DFT results

ZrHf5C2N4 in P-3m1, trigonal, neutral missing hafnium atom (site 1 of 3), 36-atom cell by r2SCAN => average nearest-neighbor outward relaxation at the defect site 0.130 Å, max. displacement of host atoms 0.149 Å
Cd2OS in Pnma, neutral Cd vacancy (4-fold site), 32-atom cell by r2SCAN (remark: doubtful: the result may have an error that comes from the set-up or the analysis) => average nearest-neighbor outward relaxation at the defect site 0.435 Å
Zn6CdMgS8 in P-42m, tetragonal, neutral missing zinc atom (site 3 of 3), 32-atom cell by r2SCAN => average nearest-neighbor outward relaxation at the defect site -0.010 Å, max. displacement of host atoms 0.054 Å
HfZr2TaSe8 in P2/m, neutral Zr vacancy (site 2 of 2), 24-atom cell by rVV10 (remark: doubtful: the cell, or its vacuum, may be too small for this result) => average nearest-neighbor outward relaxation at the defect site 0.141 Å, max. displacement of host atoms 0.985 Å
SnGeSeTe in R3m, rhombohedral, neutral tellurium on the selenium site, 28-atom cell by r2SCAN => average nearest-neighbor outward relaxation at the defect site 0.074 Å, max. displacement of host atoms 0.129 Å
Nb2PtPd9 in P4/mmm, neutral Pt-on-Nb antisite, 24-atom cell by r2SCAN => average nearest-neighbor outward relaxation at the defect site 0.019 Å, max. displacement of host atoms 0.129 Å
Pd12Y3La in P4/mmm, tetragonal, neutral missing palladium atom (site 3 of 5), 32-atom cell by r2SCAN => average nearest-neighbor outward relaxation at the defect site -0.010 Å, max. displacement of host atoms 0.039 Å
V5Ba2O9 in P4/mmm, tetragonal, neutral barium on the vanadium site (6-fold site), 32-atom cell by r2SCAN => average nearest-neighbor outward relaxation at the defect site 0.306 Å, max. displacement of host atoms 0.422 Å
AuRhHf4 in P4/mmm, tetragonal, neutral missing rhodium atom, 24-atom cell by r2SCAN => average nearest-neighbor outward relaxation at the defect site -0.028 Å, max. displacement of host atoms 0.047 Å
Zn3MgSeTe3 in R3m, rhombohedral, neutral zinc on the tellurium site (site 3 of 3), 32-atom cell by r2SCAN => average nearest-neighbor outward relaxation at the defect site -0.040 Å, max. displacement of host atoms 0.098 Å
Cd2MgTe3 in Cm, monoclinic, neutral missing cadmium atom (site 1 of 4), 36-atom cell by r2SCAN => average nearest-neighbor outward relaxation at the defect site -0.173 Å, max. displacement of host atoms 0.282 Å
stannite-type InMn2CuSe4 in I-42m, tetragonal, neutral missing manganese atom, 32-atom cell by r2SCAN => average nearest-neighbor outward relaxation at the defect site -0.084 Å, max. displacement of host atoms 0.123 Å
ZnMg7O8 in P4/mmm, tetragonal, neutral missing magnesium atom (site 4 of 4), 32-atom cell by r2SCAN => average nearest-neighbor outward relaxation at the defect site 0.138 Å, max. displacement of host atoms 0.216 Å
SnAl2ZnO6 in R3, rhombohedral, neutral missing aluminum atom (site 1 of 2), 40-atom cell by r2SCAN => average nearest-neighbor outward relaxation at the defect site 0.193 Å, max. displacement of host atoms 0.354 Å
Sn2Pb4Se3Te3 in P1, triclinic, neutral tellurium on the selenium site (site 2 of 3), 24-atom cell by PBEsol => average nearest-neighbor outward relaxation at the defect site 0.095 Å, max. displacement of host atoms 0.134 Å
Zn4PdSc in F-43m, cubic, neutral scandium on the zinc site, 24-atom cell by r2SCAN => average nearest-neighbor outward relaxation at the defect site 0.074 Å, max. displacement of host atoms 0.125 Å